Calculated properties

| compound | space group | case | theory | remark | surface energy σ [J m-2] |
|---|---|---|---|---|---|
| (100)-oriented ditellurium pentoxide surface | P2$_{1}$ | - | DFT-r2SCAN | - | 0.73 |
| (1$\bar{1}$1)-oriented Al13 Li12 O26 surface | P1 | - | DFT-r2SCAN | - | 1.47 |
| (111)-oriented In1 Mg1 Ni1 surface | F$\bar{4}$3m | spin polarization neglected | DFT-r2SCAN | - | 0.95 |
| (10$\bar{1}$0)-oriented hexagonal antiperovskite Ba$_{3}$SbN surface | - | - | DFT-r2SCAN | - | 0.45 |
| LaNdWO6 | I41cd | (114) surface | DFT-r2SCAN | - | 0.77 |
| (111)-oriented As8 Pt21 surface | Fm$\bar{3}$m | - | r2SCAN+rVV10 | perhaps lowered by a distortion | 0.57 |
| (12$\bar{3}$2)-oriented Ge3 K2 Sr14 Te9 surface | R3 | - | r2SCAN+rVV10 | perhaps lowered by a distortion | 0.65 |
| (310)-oriented Ba7 Nb4 O24 Rb1 Sc4 surface | P$\bar{4}$3m | - | DFT-PBEsol | - | 1.16 |